First-principles data

r²SCAN gives chalcopyrite ZnSiAs₂ (space group I-42d) a bulk modulus of 77 GPa.
r²SCAN gives the (001) surface of δ′-SrSiO3 (space group P21/c) an ionization potential of 6.2 eV.